Computed values

We ran PBEsol ΔSCF on r²SCAN geometries on Ag on Zn's site next to a vacancy of Zn in zinc-blende ZnS (F-43m) (charge -1, atom: Ag with 4 S at 2.46 to 3.08 Å, part of the defect) (remark: such values missed their lab check, which had only other elements) and found that its ΔEB(Ag 3d) relative to Ag_Zn (q = -1) is 0.41 eV.